CrN [P6₃/mmc] by r²SCAN → net spin moment 0.00 μB/atom
Hf₃TaC₄ [Pm3̄m] by r²SCAN → net spin moment 0.00 μB/atom
Ca4MgNi3H12 [Im-3m] by r²SCAN → net spin moment 0.00 μB/atom
CsBaSb [P4̄3m] by r²SCAN → net spin moment 0.00 μB/atom
Ba₂AuBi [Fm3̄m] by r²SCAN+rVV10 → net spin moment 0.00 μB/atom
Pd3S [Cmcm] by PBEsol → net spin moment 0.00 μB/atom
PtBi₆Te₂ [P3̄m1] by r²SCAN+D4 → net spin moment 0.00 μB/atom
LiHfS2 [P63/mmc] by rev-vdW-DF2 → net spin moment 0.00 μB/atom
RaNiO₃ [R3̄m] by r²SCAN+U (remark: the magnetic order is undecided) → net spin moment 0.00 μB/atom
K3VO4 [P213] by r²SCAN+rVV10 → net spin moment 0.00 μB/atom
Sr₂Th₅V₈O₃₂ [P4̄] by r²SCAN → net spin moment 0.00 μB/atom
Si₁₃As₉ [C2/m] by r²SCAN → net spin moment 0.00 μB/atom
TlDySe₂ [R3̄m] by r²SCAN+rVV10 (remark: 4f moments left out) → net spin moment 0.00 μB/atom
ordered PtTe₀.₅Se₀.₅ [R3m] by r²SCAN → net spin moment 0.00 μB/atom
Pt₄HfS₆ [C2/m] by r²SCAN+D4 → net spin moment 0.00 μB/atom
GeSb2Te [P63mc] by r²SCAN+rVV10 → net spin moment 0.00 μB/atom